{"compound": "NiMnSn2O6", "space_group": "R-3, #148", "system": "element: Mn", "method": "PBEsol+U+V (U and V by linear response)", "maximum local magnetic moment (PBEsol+U+V) [μB]": 4.20}
{"compound": "CaVSi2O6", "space_group": "C2/c, #15", "system": "element: V", "method": "PBEsol+U+V (U and V by linear response)", "maximum local magnetic moment (PBEsol+U+V) [μB]": 2.25}